Simulation summary

crystal, symmetry, case, functional, remark, result
chalcopyrite BeSnAs₂, -, -, HSE06, -, calculated least direct gap 1.54 eV; calculated band gap with spin-orbit coupling 1.21 eV
MgTi4C2N3, R-3m, (10-110) surface, the study of adsorption in HSE06+D4 (starting from r2SCAN's structures), -, adsorption energy of H by HSE06+D4 -0.61 eV; adsorption energy of Cl by HSE06+D4 -1.08 eV; adsorption energy of H less that of Cl by HSE06+D4 0.47 eV
ZrIrGa₂, "Cmcm, #63", (0 4 1) surface plane, r²SCAN, -, surface energy 1.68 J/m2
LaBi₂Cu₃O₃S₃, "Pmmn, #59", Hᵢ defect, "r2SCAN, against HSE06's band edges", -, "defect's donor level, below the conduction-band bottom 0.85 eV; defect's acceptor level, above the valence-band top 1.29 eV; defect's deepest level, from the nearer band edge 0.85 eV; formation energy of interstitial H⁺ at the valence-band top 0.73 eV"
BaY₂Hf₄Se₁₂, "C2/m, #12", -, r²SCAN, -, density 5.81 g/cm³; energy above competing phases 23 meV/atom; cohesive energy 5.29 eV/atom
Co₄Ni₅Al, "Cmmm, #65", -, r²SCAN, -, largest atomic moment 2.03 μB; magnetisation 1.07 T; size of the spin polarisation at Fermi level 57 %; lead of parallel spins over the best other order 9 meV per magnetic atom
NiCr₇N₈, "P4/mmm, #123", "neutral V(N) defect, under nitrogen-rich conditions", r²SCAN, -, defect formation energy 0.69 eV
SnNb₇V₇SiO₃₂, "P1, #1", -, r2SCAN+U, the magnetic order is undecided, largest atomic moment 1.47 μB; magnetisation 0.00 T; lead of parallel spins over the best other order -10 meV per magnetic atom